Calculated properties

Q: What does r2SCAN give for intermetallic TiMn<sub>2</sub>Rh<sub>3</sub> (P4/mmm, No. 123)?
A: The average net Bader charge per Ti atom is 1.53 e, the average net Bader charge per Mn atom is 0.78 e and the average net Bader charge per Rh atom is -1.03 e.

Task: estimate the r2SCAN result for CaSc<sub>2</sub>Se<sub>3</sub> (calcium scandium selenide) (Immm, No. 71).
Answer: bulk modulus K 74 GPa

Q: What does r2SCAN give for CsNaZn<sub>2</sub>P<sub>2</sub> (cesium sodium zinc phosphide) (P-3m1, No. 164)?
A: The enthalpy of formation is -0.5 eV atom⁻¹.

Q: What does r2SCAN + SOC give for KAuH (potassium gold hydride) (C2/m, No. 12)?
A: The spin splitting of the valence band is 0.00 meV, the linear-in-k valence-band spin-splitting parameter is 0.00 eV Å, the spin splitting Δ<sub>CB</sub> is 0.00 meV and the conduction band spin splitting parameter α<sub>c</sub> is 0.00 eV Å.